DFT results

Calculations on the hydrogen-nitrogen pair (H_i–N_O) in monoclinic ZrO2 (charge +1, spin 1/2, on the O site with 3 Zr at a mean 2.09 Å, about C1 symmetry, nucleus: Zr with 6 O at 2.05 to 2.23 Å and 1 N at 2.37 Å, 2.37 Å from the atom with the most spin) with HSE (remark: this charge is never the stable one; the isotropic part is numerically unsure by about 3 MHz; the isotropic part lacks core polarization) yield a principal ⁹¹Zr hyperfine value (smallest in size) of -1.29 MHz, a principal ⁹¹Zr hyperfine value (middle in size) of -1.60 MHz and a principal ⁹¹Zr hyperfine value (largest in size) of -14.3 MHz.